First-principles data

Q: What does ωB97M-V//PBE0-D3(BJ) give for gaseous Fe(hfac)2 (hfac: hexafluoroacetylacetonato)?
A: The E(triplet) − E(quintet) is 58.3 kJ/mol.

Task: estimate the PBE0-D3(BJ) result for gaseous WCl2 (remark: a ground state's spin is unsure).
Answer: E(triplet) − E(quintet) 47.4 kJ/mol and energy of the broken-symmetry singlet relative to the quintet 70.6 kJ/mol